Calculated properties

According to HSE06, silver replacing gallium (Ag_Ga) in zinc-blende gallium(III) arsenide (F-43m, #216) (charge -1, spin 1/2, about C1 symmetry, nucleus: As with 3 Ga at 2.40 to 2.43 Å and 1 Ag at 2.51 Å, 4.09 Å from the atom with the most spin) (remark: sensitive to the k-mesh; the isotropic part lacks core polarization; in a test radical the isotropic part was over 25% off the all-electron value) has a ⁷⁵As isotropic hyperfine coupling constant a_iso of 23.2 MHz and an axial component T of the As-75 hyperfine tensor (A∥ = a_iso + 2T) of 20.1 MHz.
At the r²SCAN on HSE06 geometries level, a pair made of chlorine replacing carbon and arsenic replacing silicon (Cl_C–As_Si) in 4H-silicon carbide (P6_3mc, #186) (4H polytype, charge +1, spin 1/2, on the hexagonal site of C and the hexagonal site of Si, about Cs symmetry, nucleus: As with 3 C at 1.91 Å and 3 Si at 2.51 Å, part of the defect, 4.23 Å from the atom with the most spin) (remark: rough, as it's sensitive to the k-mesh; the isotropic part lacks core polarization; in a test radical the isotropic part was over 25% off the all-electron value) shows a ⁷⁵As isotropic hyperfine coupling constant a_iso of 9.18 MHz and an axial component T of the As-75 hyperfine tensor (A∥ = a_iso + 2T) of 0.10 MHz.
According to r²SCAN on HSE06 geometries, As on Si's site next to Se on Si's site in diamond cubic Si (Fd-3m) (charge 0, spin 1/2, about C3v symmetry, nucleus: As with 3 Si at 2.38 Å, part of the defect, 4.05 Å from the atom with the most spin) (remark: probably depends on the cell's size; rough, as it's sensitive to the k-mesh; the isotropic part lacks core polarization; in a test radical the isotropic part was over 25% off the all-electron value) has a ⁷⁵As isotropic hyperfine coupling constant a_iso of 69.7 MHz and an axial component T of the As-75 hyperfine tensor (A∥ = a_iso + 2T) of 0.78 MHz.